{"compound": "cubic BaSrSnBiO6", "space_group": "F-43m, No. 216", "method": "HSE06", "density of states within about 0.4 eV of the Fermi level [states/eV per atom]": 0.095}
{"compound": "monoclinic Zr10CrSb4As", "space_group": "C2, No. 5", "method": "r2SCAN+SOC", "density of states within about 0.4 eV of the Fermi level [states/eV per atom]": 0.784}
{"compound": "orthorhombic tungsten monophosphide", "system": "Cd_W, site fraction 1/16", "method": "r2SCAN+SOC", "density of states within about 0.4 eV of the Fermi level [states/eV per atom]": 0.439}
{"compound": "cubic VIr3", "space_group": "Pm-3m, No. 221", "system": "Pd_Ir, site fraction 1/24", "method": "HISS", "density of states within about 0.4 eV of the Fermi level [states/eV per atom]": 0.335}
{"compound": "Sc3InC", "space_group": "R-3m", "system": "Tl substituting for In, 1 in 7", "method": "r2SCAN+SOC", "remark": "doubtful: the average over energy may be far from the value at the Fermi level itself, and can even change the other way", "density of states within about 0.4 eV of the Fermi level [states/eV per atom]": 0.209}
{"compound": "ZrCoSi", "space_group": "Pnma", "system": "Ta substituting for Zr, 1 in 8", "method": "BEEF-vdW", "density of states within about 0.4 eV of the Fermi level [states/eV per atom]": 0.708}
{"compound": "SrCaBi6", "space_group": "P4/mmm", "method": "r2SCAN+SOC", "density of states within about 0.4 eV of the Fermi level [states/eV per atom]": 0.540}
{"compound": "MgScZr2C", "space_group": "P4/mmm", "system": "O substituting for C, 1 in 6", "method": "PBEsol", "density of states within about 0.4 eV of the Fermi level [states/eV per atom]": 0.653}
{"compound": "Mg2ScCu", "space_group": "C2/m", "system": "Li substituting for Mg (12-fold site), 1 in 16", "method": "SOGGA", "density of states within about 0.4 eV of the Fermi level [states/eV per atom]": 0.693}
{"compound": "tetragonal TiNbMoAl", "space_group": "P4mm, No. 99", "method": "r2SCAN", "density of states within about 0.4 eV of the Fermi level [states/eV per atom]": 0.528}
{"compound": "ZnGeH6", "space_group": "R-3", "method": "MS-B86bl", "density of states within about 0.4 eV of the Fermi level [states/eV per atom]": 0.097}
{"compound": "cubic Laves phase HfMo2", "method": "HSE06", "density of states within about 0.4 eV of the Fermi level [states/eV per atom]": 0.417}